First-principles data

RPBE run on Cl at the Σ = 5 (210)[001] symmetric tilt grain boundary in bcc W, 1.11 solute atoms per nm² (remark: the same calculation in r2SCAN missed its lab check) finished: minimum segregation energy over all sites, relative to the most stable bulk W site (negative if bound) = -2.92 eV